Within PBEsol ΔSCF on r2SCAN+rVV10 geometries, a surface Ga atom (bonded to 3 F and 3 O; 1.5 Å below the adsorbate-free surface's top heavy atom) beside reacted SiMe3Cl (split into C3H9Si (on F) and Cl (on Ga)) on fluorinated β-Ga2O3(010) with 2.9 terminal F/nm² and 8.7 bridging F/nm² (at a coverage of 0.73/nm²) (remark: its lab check passed, but had no case like this; the surface is metastable, as it has a lower form; its calibration, in a metal, may not carry over; other products may be lower) is found to have a BE(Ga 2p3/2) relative to E_vac of the surface prior to adsorption (single-line experimental calibration) of 1124.19 eV.
Within HSE06 ΔSCF on r2SCAN+rVV10 geometries, a surface Ga atom (bonded to 3 N, and to O of the adsorbate; level with the adsorbate-free surface's top heavy atom) beside intact adsorbed CoCp(CO)2 on clean (10-10)-oriented GaN surface (at a coverage of 1.01/nm²) (remark: its lab check passed, but had no case like this; its calibration, in a metal, may not carry over) is found to have a BE(Ga 2p3/2) relative to E_vac of the surface prior to adsorption (single-line experimental calibration) of 1122.07 eV.
A Ga atom (bonded to 3 C, and to F of the surface) of intact adsorbed GaMe3 on partially F-terminated AlN(0001) (three F to every four top Al atoms) (at a coverage of 1.00/nm²) was studied in r2SCAN ΔSCF on r2SCAN+rVV10 geometries (remark: its lab check passed, but had no case like this; the slab has an unscreened polarization field; the slab's own field lowers the top's lines by roughly 0.55 eV against the substrate's; its calibration, in a metal, may not carry over; at best metastable, as a reacted form is lower; a bond of the surface opens), where its BE(Ga 2p3/2) relative to E_vac of the surface prior to adsorption (single-line experimental calibration) equals 1123.75 eV.
Within r2SCAN ΔSCF on r2SCAN+rVV10 geometries, a surface Ga atom (bonded to 3 O, and to O of the adsorbate; 1.5 Å below the adsorbate-free surface's top heavy atom) beside the adsorbed product of the step O-Ta(NtBu)(NEt2)2* + H2O → O-Ta(NtBu)(NEt2)(OH)* + HNEt2 (earlier: Ta(NtBu)(NEt2)3 binds at O-H and loses NEt2 as HNEt2) on a-InGaZnO4 (6.9 OH/nm²) (at a coverage of 0.86/nm²) (remark: its lab check passed, but had no case like this; one small patch, and a learned potential made the glass; the surface is metastable, as it has a lower form; its calibration, in a metal, may not carry over; the product may have lower forms) is found to have a BE(Ga 2p3/2) relative to E_vac of the surface prior to adsorption (single-line experimental calibration) of 1122.26 eV.
A Ga atom (in C2H6Ga; bonded to 2 C, and to Cl of the surface) of reacted GaMe3 (split into C2H6ClGa (with Cl from the slab, with no bond to the surface) and CH3 (on Si)) on α-cristobalite SiO2(101) with 4.9 Cl per nm² (coverage 0.61 per nm²) was studied in r2SCAN ΔSCF on r2SCAN+rVV10 geometries (remark: its lab check passed, but had no case like this; its calibration, in a metal, may not carry over; other products may be lower), where its BE(Ga 2p3/2) relative to E_vac of the surface prior to adsorption (single-line experimental calibration) equals 1123.46 eV.